Relaxed structures from a DFT study of these cases:
- B on C's site with added H near the interface of SiO2 on the polar faces of 4H-SiC
- B on C's site near the interface of SiO2 on the polar faces of 4H-SiC

They can include metastable forms and reference structures, such as a clean host or a free molecule. Learned potentials proposed many of the starting structures, and made any amorphous part.

A periodic cell (BC90H9O63Si120, charge +2), relaxed in r2SCAN:
283
Lattice="11.0972 0 0 -0.4268 11.089 0 -0.8096 0.6209 25.9901" pbc="T T T"
C 4.061 4.649 0.494
C 4.938 1.651 0.65
C 3.175 7.645 0.617
C 7.965 1.056 0.738
C 0.976 5.318 0.725
C 6.162 6.879 0.691
C 8.281 9.046 0.692
C 10.855 0.135 0.754
C 1.892 2.401 0.761
C 10.018 3.068 0.78
C 7.04 3.909 0.772
C 9.19 6.087 0.815
C 0.191 8.309 0.799
C 5.31 9.835 0.782
C 2.323 10.58 0.755
Si 3.632 2.916 1.231
Si 2.76 5.872 1.16
Si 6.603 2.195 1.344
Si 5.743 5.147 1.281
Si 7.859 7.34 1.343
Si 4.884 8.103 1.323
Si 1.904 8.839 1.337
Si 7.041 10.339 1.268
Si 1.466 0.681 1.374
Si 0.612 3.597 1.379
Si 8.745 4.337 1.385
Si -0.217 6.606 1.431
Si 9.99 9.521 1.367
Si 4.04 11.061 1.359
Si 9.64 1.384 1.492
C 2.766 5.867 3.125
C 6.61 2.175 3.237
C 3.635 2.922 3.165
C 5.743 5.135 3.191
C 7.89 7.343 3.232
C 4.893 8.095 3.215
C 1.921 8.829 3.233
C 7.05 10.334 3.193
C 4.05 11.059 3.244
C 1.484 0.691 3.261
C 9.619 1.412 3.332
C 0.634 3.633 3.264
C 8.751 4.38 3.263
C -0.204 6.597 3.29
C 10.016 9.546 3.256
Si 5.327 3.412 3.836
Si 2.357 4.151 3.815
Si 7.454 5.619 3.848
Si 4.465 6.365 3.817
Si 1.515 7.098 3.847
Si 6.608 8.595 3.83
Si 6.188 0.453 3.856
Si 3.201 1.203 3.853
Si 0.229 1.919 3.917
Si 8.316 2.657 3.885
Si 10.463 4.869 3.888
Si 9.598 7.83 3.883
Si 3.624 9.331 3.862
Si 0.636 10.051 3.876
Si 8.744 10.775 3.893
C 5.338 3.411 5.748
C 2.368 4.156 5.739
C 4.479 6.372 5.733
C 6.614 8.594 5.74
C 6.195 0.446 5.76
C 3.21 1.202 5.768
C 0.229 1.925 5.802
C 8.325 2.661 5.774
C 10.469 4.88 5.776
C 7.467 5.626 5.75
C 1.519 7.106 5.755
C 9.609 7.838 5.776
C 3.633 9.333 5.769
C 0.647 10.059 5.783
C 8.751 10.783 5.783
Si 1.511 0.697 6.406
Si 9.608 1.424 6.383
Si 6.613 2.169 6.369
Si 3.639 2.925 6.381
Si 0.667 3.659 6.378
Si 8.754 4.392 6.369
Si 5.756 5.142 6.358
Si 2.789 5.876 6.38
Si -0.19 6.611 6.37
Si 7.89 7.359 6.362
Si 4.911 8.096 6.369
Si 1.934 8.831 6.393
Si 10.037 9.562 6.4
Si 7.043 10.306 6.389
Si 4.064 11.056 6.39
C 1.52 0.705 8.316
C 9.616 1.426 8.267
C 6.618 2.164 8.264
C 3.647 2.924 8.298
C 0.679 3.663 8.27
C 8.764 4.396 8.259
C 5.76 5.146 8.257
C 2.791 5.88 8.293
C -0.179 6.622 8.258
C 7.893 7.371 8.252
C 4.919 8.097 8.282
C 1.943 8.839 8.303
C 10.047 9.573 8.299
C 7.051 10.314 8.294
C 4.074 11.057 8.312
Si 10.072 3.144 8.848
Si 7.03 3.895 8.837
Si 9.195 6.155 8.828
Si -0.197 0.214 8.917
Si 7.912 0.953 8.902
Si 4.923 1.699 8.928
Si 1.946 2.439 8.93
Si 4.067 4.649 8.919
Si 1.083 5.385 8.91
Si 6.198 6.865 8.895
Si 3.221 7.604 8.925
Si 0.234 8.341 8.913
Si 8.334 9.085 8.911
Si 5.354 9.813 8.919
Si 2.373 10.562 8.935
C 10.085 3.137 10.719
C 7.028 3.883 10.703
C 9.195 6.167 10.685
C 7.924 0.96 10.821
C 4.073 4.655 10.845
C 1.08 5.384 10.831
C 6.202 6.861 10.813
C 3.227 7.609 10.847
C 0.24 8.343 10.819
C 8.341 9.092 10.827
C -0.613 11.318 10.826
C 4.935 1.715 10.889
C 1.949 2.455 10.858
C 5.372 9.807 10.851
C 2.385 10.572 10.876
Si 8.773 4.402 11.102
Si 9.629 1.466 11.44
Si 6.672 2.195 11.441
Si 5.812 5.118 11.393
Si -0.226 6.607 11.399
Si 7.918 7.345 11.398
Si 10.063 9.589 11.418
Si 7.076 10.334 11.449
Si 4.127 11.059 11.429
Si 1.52 0.734 11.455
Si 3.634 2.956 11.508
Si 0.631 3.664 11.458
Si 2.786 5.886 11.458
Si 4.931 8.08 11.487
Si 1.942 8.833 11.463
C 8.77 4.396 12.833
C 1.487 0.756 13.329
C 5.871 5.055 13.308
C -0.275 6.572 13.307
C 7.926 7.335 13.303
C 10.067 9.609 13.305
C 9.598 1.494 13.421
C 6.709 2.129 13.438
C 0.577 3.666 13.419
C 2.788 5.913 13.373
C 4.96 7.997 13.449
C 1.888 8.811 13.354
C 7.027 10.403 13.367
C 3.602 3.055 13.521
Si 7.681 5.492 13.82
B 6.73 0.613 13.936
Si 8.435 2.939 13.882
Si 5.405 3.388 13.926
Si 10.227 4.846 13.86
Si 4.576 6.254 13.917
Si 1.403 7.089 13.932
Si 9.626 7.862 13.868
Si 0.674 10.108 13.949
Si 4.187 11.031 13.929
Si 0.19 1.928 14.019
Si 6.677 8.576 13.997
Si 8.792 10.822 13.963
Si 2.23 4.284 14.052
Si 3.012 1.431 14.185
Si 3.529 8.934 14.243
O 5.924 0.402 15.219
C 8.764 4.454 15.167
H 1.241 7.102 15.381
O 9.573 7.978 15.503
O 4.746 6.094 15.56
O 7.008 8.585 15.624
O 0.77 10.301 15.59
O 8.74 10.539 15.595
O 0.21 1.649 15.686
O 5.669 3.64 15.723
O 1.91 4.495 15.66
O 2.698 1.468 15.799
O 3.235 8.571 15.797
H 6.323 3.057 16.182
Si 8.511 9.018 16.164
Si 1.387 0.659 16.339
H 8.769 4.494 16.253
Si 5.109 4.999 16.652
Si 6.061 0.575 16.955
H 10.182 1.654 16.966
O 7.274 1.658 17.11
Si 2.268 4.995 17.155
O 2.239 6.595 17.315
Si 2.93 8.053 17.299
O 3.796 4.475 17.388
O 4.768 1.33 17.561
O 5.842 10.209 17.596
O 8.75 8.932 17.732
O 9.816 1.419 17.835
O 6.176 5.371 17.766
O 4.404 7.937 17.948
O 1.113 11.501 17.916
O 1.993 9.062 18.123
Si 8.424 2.049 18.282
O 1.394 4.319 18.318
O 8.511 3.675 18.372
O 8.849 6.377 18.628
Si 5.485 8.934 18.604
Si 8.362 7.902 18.924
Si 4.536 2.086 19.02
O 6.747 8.021 18.986
Si 1.39 10.291 18.998
O 5.547 3.321 19.169
O 3.012 2.507 19.265
Si 5.858 4.899 19.345
Si 8.656 4.951 19.394
O 7.998 1.351 19.669
Si 1.842 3.532 19.683
O -0.023 9.97 19.673
H 4.763 5.653 19.94
O 4.85 9.519 19.942
O 5.004 1.04 20.128
O 0.54 2.758 20.246
O 7.23 5.072 20.17
O 2.464 10.624 20.181
O 9.028 8.434 20.277
O 9.849 4.691 20.429
Si 4.028 10.706 20.646
O 2.358 4.557 20.85
Si 10.004 9.604 20.829
Si 8.544 1.086 21.19
Si -0.55 3.464 21.242
O 9.091 10.88 21.225
O 9.417 2.387 21.621
O 1.024 6.648 21.738
O 7.245 0.905 22.137
O -0.278 8.994 22.082
Si 1.587 5.179 22.158
O 4.458 10.659 22.194
O 0.322 4.158 22.438
Si 0.194 7.609 22.756
Si 5.567 11.495 23.058
O 9.965 6.771 23.195
O 2.485 5.414 23.484
O 5.182 1.542 23.825
O 1.173 7.907 24.014
O 8.814 4.474 24.1
O 4.164 3.711 24.232
O 9.755 2.054 24.291
O 5.039 6.021 24.28
O 3.947 8.233 24.26
O 6.688 8.245 24.274
O 2.369 10.14 24.321
O 8.698 10.404 24.319
O 6.145 10.635 24.276
O -0.007 11.262 24.324
O 2.606 1.621 24.374
Si 9.585 5.88 24.481
Si 3.663 5.173 24.59
Si 4.071 2.217 24.759
Si 5.317 7.532 24.81
Si 2.445 8.586 24.754
Si 7.317 9.678 24.826
Si 1.491 11.346 24.901
Si 9.626 11.652 24.876
Si 8.792 3.135 25.043
O 7.444 2.147 25.326
O -0.091 5.675 25.285
O 8.559 6.787 25.357
H 1.002 3.035 25.655
H 6.262 4.515 25.667
H -0.636 8.883 25.693
H 4.469 10.47 25.679

A periodic cell (BC90H9O63Si120, charge +1, net moment 1 μB), relaxed in r2SCAN:
283
Lattice="11.0972 0 0 -0.4268 11.089 0 -0.8096 0.6209 25.9901" pbc="T T T"
C 4.06 4.641 0.496
C 4.928 1.641 0.64
C 3.171 7.628 0.616
C 7.96 1.044 0.724
C 1.885 2.386 0.747
C 0.972 5.305 0.716
C 6.158 6.867 0.688
C 8.276 9.03 0.69
C 2.317 10.563 0.745
C 10.85 0.114 0.751
C 10.013 3.055 0.774
C 7.032 3.893 0.764
C 9.183 6.07 0.802
C 0.183 8.292 0.79
C 5.302 9.82 0.771
Si 3.623 2.904 1.224
Si 2.753 5.858 1.158
Si 6.595 2.179 1.334
Si 5.738 5.134 1.281
Si 7.853 7.325 1.339
Si 4.877 8.089 1.32
Si 1.895 8.821 1.329
Si 7.033 10.325 1.257
Si 4.032 11.047 1.349
Si 1.459 0.665 1.365
Si 0.605 3.583 1.37
Si 8.737 4.321 1.377
Si -0.226 6.589 1.422
Si 9.983 9.502 1.363
Si 9.632 1.368 1.482
C 2.75 5.847 3.115
C 1.468 0.672 3.247
C 6.595 2.154 3.223
C 3.619 2.903 3.153
C 5.729 5.115 3.184
C 7.876 7.322 3.224
C 4.878 8.075 3.205
C 1.905 8.808 3.22
C 10 9.524 3.247
C 7.034 10.315 3.179
C 4.034 11.039 3.229
C 9.602 1.391 3.318
C 0.618 3.613 3.251
C 8.735 4.36 3.252
C -0.222 6.575 3.277
Si 6.171 0.432 3.846
Si 3.184 1.183 3.842
Si 5.309 3.391 3.828
Si 2.34 4.13 3.808
Si 7.438 5.597 3.842
Si 4.448 6.344 3.81
Si 1.496 7.075 3.838
Si 6.591 8.574 3.823
Si 0.21 1.899 3.906
Si 8.299 2.636 3.876
Si 10.445 4.847 3.879
Si 9.582 7.808 3.876
Si 3.606 9.31 3.85
Si 0.619 10.03 3.865
Si 8.726 10.754 3.883
C 6.171 0.421 5.742
C 3.184 1.177 5.748
C 5.313 3.385 5.733
C 2.342 4.13 5.724
C 7.442 5.599 5.738
C 4.454 6.345 5.719
C 1.493 7.076 5.737
C 6.59 8.569 5.726
C 3.608 9.307 5.748
C 0.201 1.902 5.784
C 8.299 2.636 5.76
C 10.443 4.853 5.762
C 9.585 7.811 5.762
C 0.622 10.033 5.763
C 8.726 10.759 5.768
Si 5.73 5.114 6.35
Si 1.482 0.673 6.389
Si 9.581 1.4 6.374
Si 6.588 2.143 6.362
Si 3.612 2.897 6.372
Si 0.64 3.633 6.37
Si 8.728 4.365 6.363
Si 2.762 5.847 6.37
Si -0.216 6.582 6.361
Si 7.865 7.331 6.351
Si 4.884 8.069 6.356
Si 1.908 8.8 6.375
Si 10.012 9.536 6.386
Si 7.017 10.282 6.38
Si 4.037 11.03 6.375
C 6.585 2.135 8.249
C 8.731 4.364 8.247
C 5.728 5.116 8.241
C -0.213 6.586 8.244
C 7.862 7.337 8.233
C 1.479 0.677 8.282
C 9.58 1.398 8.253
C 3.613 2.893 8.276
C 0.645 3.634 8.255
C 2.759 5.847 8.275
C 4.886 8.066 8.256
C 1.907 8.8 8.269
C 10.014 9.541 8.276
C 7.019 10.286 8.276
C 4.035 11.027 8.277
Si 10.041 3.113 8.844
Si 6.994 3.863 8.833
Si 9.162 6.121 8.823
Si 7.876 0.926 8.901
Si 4.886 1.662 8.921
Si 1.912 2.405 8.915
Si 4.034 4.614 8.91
Si 1.053 5.352 8.905
Si 6.164 6.837 8.881
Si 3.188 7.571 8.908
Si 0.2 8.305 8.894
Si 8.3 9.051 8.892
Si 5.312 9.786 8.902
Si 2.328 10.525 8.901
Si -0.661 11.271 8.9
C 10.052 3.103 10.712
C 6.987 3.856 10.694
C 9.159 6.128 10.679
C 7.88 0.932 10.82
C 4.887 1.669 10.847
C 1.909 2.414 10.83
C 4.037 4.618 10.825
C 1.05 5.349 10.823
C 6.164 6.836 10.787
C 3.19 7.573 10.822
C 0.193 8.299 10.791
C 8.301 9.049 10.794
C 5.32 9.781 10.803
C 2.317 10.524 10.787
C -0.667 11.28 10.802
Si 8.734 4.364 11.105
Si 1.477 0.68 11.409
Si 9.59 1.434 11.444
Si 6.607 2.169 11.444
Si 5.768 5.099 11.392
Si -0.26 6.569 11.399
Si 7.877 7.307 11.387
Si 1.894 8.803 11.424
Si 10.019 9.547 11.396
Si 7.025 10.287 11.416
Si 3.604 2.905 11.491
Si 0.606 3.627 11.454
Si 2.762 5.849 11.456
Si 4.893 8.069 11.46
Si 4.017 11.009 11.454
C 8.747 4.352 12.833
C 1.468 0.681 13.277
C 5.821 5.083 13.281
C -0.296 6.535 13.311
C 7.894 7.279 13.302
C 1.852 8.767 13.307
C 10.026 9.556 13.277
C 7.06 10.282 13.31
C 9.587 1.461 13.428
C 6.657 2.204 13.429
C 0.566 3.629 13.417
C 2.78 5.862 13.37
C 4.918 8.042 13.413
B 4.044 10.954 13.439
C 3.588 2.943 13.463
Si 7.638 5.442 13.813
Si 6.228 0.459 13.913
Si 8.38 2.903 13.897
Si 10.198 4.805 13.863
Si 4.548 6.29 13.942
Si 1.401 7.061 13.916
Si 9.589 7.82 13.86
Si 6.652 8.538 13.937
Si 0.624 10.045 13.903
Si 8.76 10.787 13.928
Si 3.12 1.201 14.016
Si 0.214 1.885 14.007
Si 5.349 3.424 13.979
Si 2.237 4.207 14.057
Si 3.503 9.167 14.093
C 8.73 4.42 15.164
H 1.25 7.119 15.367
O 9.484 7.942 15.498
O 2.905 1.129 15.65
O 5.511 3.61 15.615
O 4.78 6.146 15.575
O 6.931 8.72 15.605
O 0.69 10.223 15.55
O 8.759 10.541 15.572
O 0.382 1.654 15.67
O 1.983 4.471 15.674
O 3.29 8.843 15.704
O 5.879 11.252 15.7
H 6.173 10.295 15.785
H 8.713 4.461 16.25
Si 8.49 9.039 16.152
Si 1.5 0.562 16.257
Si 5.171 4.897 16.546
H 10.401 1.777 17.093
Si 2.377 5.088 17.129
O 2.41 6.703 17.171
Si 3.041 8.197 17.178
Si 6.253 0.741 17.312
O 7.458 1.784 17.358
O 3.866 4.53 17.427
O 4.877 1.475 17.696
O 6.261 5.267 17.675
O 8.694 8.974 17.724
O 4.519 8.16 17.834
O 1.207 11.495 17.852
O 10.025 1.534 17.952
O 6.039 10.39 18.009
O 2.064 9.086 18.113
O 1.473 4.51 18.335
Si 8.639 2.175 18.417
O 8.744 3.793 18.514
O 8.944 6.497 18.719
Si 5.529 9.009 18.745
Si 8.37 7.993 18.974
Si 1.448 10.318 18.971
Si 4.538 2.199 19.14
O 6.756 8.032 19.1
O 2.982 2.567 19.308
Si 5.883 5.013 19.275
O 5.489 3.45 19.416
Si 8.713 5.086 19.5
Si 1.863 3.67 19.681
O 0.024 10.023 19.656
O 8.172 1.464 19.79
H 4.827 5.896 19.757
O 7.233 5.205 20.146
O 4.783 9.468 20.079
O 4.997 1.084 20.203
O 0.513 2.966 20.234
O 2.47 10.672 20.198
O 9.014 8.615 20.299
O 9.818 4.876 20.648
Si 4.021 10.743 20.705
Si 10.072 9.707 20.845
O 2.421 4.643 20.877
Si 8.659 1.183 21.306
Si -0.521 3.608 21.325
O 9.246 11.007 21.34
O 1.046 6.707 21.741
O 9.494 2.502 21.75
O -0.235 9.034 22.082
O 7.325 0.946 22.206
Si 1.65 5.262 22.177
O 4.478 10.722 22.25
O 0.412 4.231 22.513
Si 0.193 7.641 22.757
Si 5.612 11.545 23.088
O 9.963 6.799 23.192
O 2.538 5.541 23.497
O 5.234 1.602 23.854
O 1.143 7.916 24.043
O 8.834 4.464 24.088
O 4.079 3.709 24.209
O 9.774 2.039 24.309
O 5.085 5.991 24.304
O 3.938 8.183 24.257
O 6.68 8.25 24.266
O 2.386 10.115 24.321
O 8.703 10.386 24.319
O 6.154 10.652 24.302
O -0.002 11.236 24.321
O 2.623 1.581 24.353
Si 9.589 5.881 24.464
Si 3.677 5.189 24.601
Si 4.064 2.219 24.752
Si 5.324 7.516 24.81
Si 2.444 8.562 24.758
Si 7.316 9.673 24.827
Si 1.498 11.318 24.892
Si 9.634 11.63 24.878
Si 8.803 3.127 25.037
O 7.455 2.139 25.315
O -0.093 5.671 25.276
O 8.547 6.769 25.344
H 0.995 3.019 25.641
H 6.256 4.502 25.66
H -0.647 8.866 25.684
H 4.458 10.45 25.669

A periodic cell (BC90H9O63Si120, charge +1, net moment 1 μB), relaxed in r2SCAN:
283
Lattice="11.0972 0 0 -0.4268 11.089 0 -0.8096 0.6209 25.9901" pbc="T T T"
C 4.066 4.639 0.497
C 4.934 1.64 0.647
C 3.178 7.628 0.619
C 7.967 1.042 0.729
C 0.979 5.303 0.721
C 6.165 6.866 0.691
C 8.282 9.03 0.692
C 2.324 10.562 0.749
C 10.857 0.114 0.757
C 1.892 2.385 0.752
C 10.02 3.054 0.778
C 7.04 3.892 0.768
C 9.19 6.069 0.807
C 0.19 8.291 0.793
C 5.309 9.82 0.776
Si 3.63 2.904 1.229
Si 2.76 5.857 1.162
Si 6.603 2.178 1.338
Si 5.745 5.133 1.284
Si 7.861 7.324 1.342
Si 4.885 8.089 1.323
Si 1.902 8.821 1.333
Si 7.04 10.324 1.262
Si 1.466 0.664 1.37
Si 0.612 3.582 1.375
Si 8.744 4.32 1.382
Si -0.218 6.588 1.426
Si 9.99 9.501 1.368
Si 4.039 11.046 1.355
Si 9.639 1.367 1.487
C 2.758 5.848 3.118
C 6.603 2.156 3.227
C 3.627 2.904 3.158
C 5.737 5.116 3.186
C 7.884 7.323 3.227
C 4.886 8.076 3.209
C 1.913 8.81 3.224
C 7.043 10.316 3.184
C 4.042 11.04 3.235
C 1.477 0.673 3.253
C 9.611 1.392 3.323
C 0.627 3.614 3.256
C 8.744 4.361 3.256
C -0.213 6.576 3.282
C 10.008 9.525 3.251
Si 3.193 1.184 3.847
Si 5.318 3.392 3.832
Si 2.348 4.132 3.812
Si 7.446 5.599 3.845
Si 4.457 6.345 3.813
Si 1.505 7.077 3.842
Si 6.6 8.575 3.826
Si 6.18 0.433 3.85
Si 0.219 1.9 3.911
Si 8.308 2.637 3.88
Si 10.453 4.849 3.883
Si 9.59 7.809 3.88
Si 3.615 9.311 3.855
Si 0.627 10.031 3.87
Si 8.736 10.755 3.888
C 6.181 0.424 5.747
C 5.323 3.388 5.737
C 2.352 4.133 5.728
C 7.452 5.602 5.74
C 4.463 6.349 5.721
C 1.503 7.081 5.742
C 6.6 8.571 5.729
C 3.194 1.18 5.754
C 0.211 1.904 5.79
C 8.309 2.638 5.764
C 10.453 4.857 5.766
C 9.595 7.815 5.766
C 3.618 9.31 5.753
C 0.632 10.037 5.769
C 8.736 10.762 5.772
Si 1.493 0.676 6.394
Si 9.591 1.402 6.379
Si 6.598 2.145 6.366
Si 3.622 2.902 6.375
Si 0.65 3.636 6.374
Si 8.738 4.369 6.365
Si 5.739 5.118 6.352
Si 2.772 5.852 6.374
Si -0.206 6.586 6.364
Si 7.874 7.334 6.355
Si 4.894 8.072 6.36
Si 1.918 8.805 6.38
Si 10.022 9.54 6.392
Si 7.027 10.284 6.383
Si 4.048 11.033 6.379
C 8.742 4.369 8.247
C 5.737 5.122 8.241
C -0.202 6.593 8.246
C 7.873 7.343 8.237
C 1.491 0.682 8.293
C 9.591 1.401 8.259
C 6.596 2.139 8.252
C 3.623 2.899 8.28
C 0.655 3.638 8.259
C 2.769 5.853 8.279
C 4.897 8.071 8.259
C 1.919 8.807 8.278
C 10.025 9.548 8.284
C 7.029 10.289 8.279
C 4.048 11.031 8.283
Si 10.049 3.118 8.847
Si 7.004 3.87 8.831
Si 9.173 6.126 8.824
Si 7.886 0.927 8.904
Si 4.896 1.669 8.921
Si 1.921 2.413 8.919
Si 4.044 4.622 8.911
Si 1.062 5.359 8.906
Si 6.175 6.842 8.885
Si 3.2 7.577 8.912
Si 0.21 8.312 8.9
Si 8.311 9.056 8.898
Si 5.326 9.788 8.905
Si 2.344 10.533 8.908
Si -0.648 11.278 8.909
C 10.058 3.108 10.714
C 6.996 3.864 10.688
C 9.17 6.133 10.678
C 7.888 0.933 10.823
C 4.895 1.676 10.848
C 1.918 2.424 10.838
C 4.047 4.627 10.827
C 1.058 5.356 10.822
C 6.176 6.842 10.79
C 3.201 7.582 10.826
C 0.205 8.308 10.798
C 8.314 9.057 10.801
C 5.332 9.784 10.806
C 2.331 10.535 10.809
C -0.649 11.29 10.817
Si 8.74 4.37 11.104
Si 1.494 0.696 11.425
Si 9.594 1.439 11.448
Si 6.617 2.18 11.434
Si 5.781 5.106 11.391
Si -0.252 6.575 11.4
Si 7.89 7.312 11.391
Si 1.908 8.809 11.432
Si 10.029 9.555 11.403
Si 7.034 10.287 11.427
Si 4.063 11.015 11.444
Si 3.613 2.92 11.489
Si 0.609 3.637 11.452
Si 2.768 5.859 11.455
Si 4.907 8.069 11.472
C 8.744 4.357 12.831
C 1.482 0.709 13.317
C 5.826 5.087 13.28
C -0.289 6.542 13.309
C 7.908 7.285 13.296
C 1.863 8.786 13.312
C 10.032 9.572 13.284
C 7.037 10.274 13.325
C 9.58 1.463 13.439
C 6.638 2.204 13.382
C 0.561 3.644 13.413
C 2.777 5.878 13.365
C 4.926 8.026 13.424
B 3.972 10.953 13.449
C 3.578 2.984 13.478
Si 7.642 5.455 13.809
Si 8.369 2.908 13.892
Si 10.194 4.813 13.86
Si 4.552 6.288 13.932
Si 1.408 7.073 13.912
Si 9.601 7.825 13.865
Si 0.639 10.056 13.9
Si 8.747 10.786 13.948
Si 6.262 0.474 13.969
Si 3.17 1.245 13.97
Si 0.207 1.907 13.996
Si 5.358 3.435 13.967
Si 2.233 4.233 14.042
Si 6.657 8.522 13.977
Si 3.55 9.149 14.101
C 8.724 4.423 15.162
H 1.254 7.129 15.361
O 9.54 7.959 15.5
O 6.11 0.433 15.588
O 5.498 3.607 15.609
O 4.75 6.141 15.569
O 6.979 8.576 15.613
O 0.704 10.242 15.559
O 8.736 10.523 15.582
O 2.893 1.188 15.749
O 0.384 1.686 15.674
O 1.964 4.468 15.665
O 3.28 8.842 15.711
H 8.705 4.463 16.249
Si 8.478 9.008 16.152
Si 1.387 0.557 16.309
H 3.635 1.325 16.433
Si 5.154 4.899 16.534
H 10.293 1.86 17.057
Si 2.356 5.086 17.119
Si 6.173 0.706 17.163
O 2.368 6.697 17.173
Si 3.026 8.18 17.173
O 7.323 1.785 17.429
O 3.844 4.517 17.409
O 4.728 1.431 17.595
O 6.238 5.277 17.665
O 8.723 8.957 17.724
O 4.487 8.095 17.848
O 9.927 1.513 17.881
O 5.938 10.374 17.905
O 1.182 11.5 17.883
O 2.053 9.093 18.099
O 1.456 4.493 18.324
Si 8.555 2.146 18.421
O 8.701 3.763 18.526
O 8.914 6.472 18.728
Si 5.512 9.002 18.687
Si 8.362 7.982 18.964
Si 1.438 10.294 18.994
Si 4.504 2.173 19.083
O 6.75 8.045 19.061
O 2.956 2.549 19.291
O 5.479 3.408 19.327
Si 5.855 4.984 19.254
Si 8.677 5.061 19.505
Si 1.844 3.66 19.673
O 0.013 10.007 19.666
O 8.176 1.421 19.807
H 4.783 5.836 19.756
O 4.789 9.454 20.045
O 5.011 1.05 20.107
O 7.191 5.173 20.146
O 0.493 2.958 20.221
O 2.472 10.661 20.2
O 9.004 8.59 20.301
O 9.784 4.854 20.653
Si 4.039 10.728 20.669
O 2.414 4.624 20.869
Si 10.058 9.68 20.855
Si 8.662 1.161 21.32
Si -0.535 3.595 21.323
O 9.241 10.979 21.361
O 1.053 6.692 21.74
O 9.498 2.479 21.76
O -0.232 9.014 22.083
O 7.329 0.946 22.223
Si 1.65 5.244 22.174
O 4.487 10.741 22.214
O 0.407 4.218 22.503
Si 0.204 7.625 22.761
Si 5.612 11.538 23.088
O 9.974 6.785 23.196
O 2.541 5.515 23.494
O 5.229 1.583 23.864
O 1.159 7.907 24.04
O 8.839 4.459 24.092
O 4.101 3.704 24.216
O 9.784 2.039 24.317
O 5.085 5.991 24.303
O 3.949 8.188 24.259
O 6.692 8.239 24.272
O 2.39 10.116 24.322
O 8.703 10.39 24.323
O 6.146 10.63 24.294
O 0.002 11.23 24.326
O 2.622 1.584 24.36
Si 9.597 5.874 24.471
Si 3.683 5.182 24.602
Si 4.067 2.214 24.761
Si 5.331 7.514 24.813
Si 2.453 8.562 24.76
Si 7.32 9.669 24.83
Si 1.502 11.318 24.897
Si 9.639 11.629 24.884
Si 8.809 3.124 25.042
O 7.462 2.133 25.319
O -0.084 5.665 25.28
O 8.558 6.766 25.349
H 1.001 3.018 25.647
H 6.264 4.501 25.663
H -0.64 8.865 25.688
H 4.466 10.452 25.674
